Calculated properties

Calculations on Me-amd adsorbed on Si-terminated NiSi2(111) precovered with 15.6 Ni per nm² (1.15 nm² cell, Me-amd: N,N'-dimethylacetamidinate) with r²SCAN+rVV10//rev-vdW-DF2 (remark: the same calculation in rev-vdW-DF2 missed its lab check on clean surfaces) yield a formation energy relative to CH4(g), NH3(g) and H2(g) of 3.46 eV and an E_ads − E_ads(clean surface), positive if weaker of -0.02 eV. With HISS, we obtain for interstitial O at the interfaces of SiO2 with both polar surfaces of 4H-SiC (0.3 Å into the 4H-SiC from interface 1, the Si face, (0001), of 4H-SiC against SiO2, bonded to 1 C + 1 Si at charge 0, bonded to 4 Si at charge -2, Fermi level at the VBM of 4H-SiC, against O2 molecules) (remark: one site in one model; not checked against measurements) an E_form(q = 0) of -1.01 eV.